Computed values

| Formula | Symmetry | System | Functional | Remark | Result |
|---|---|---|---|---|---|
| ZrIrGa2 | Cmcm | (110) surface, 7.7 Å thin film | HSE12s | doubtful: it includes the strain energy of another functional's geometry | γ_surf 2.18 J/m² |
| TiMo3Se8 | Pmm2 | - | r²SCAN+rVV10 | - | density of electronic states g(E) within roughly 0.4 eV on either side of the Fermi level 0.323 states/eV per atom |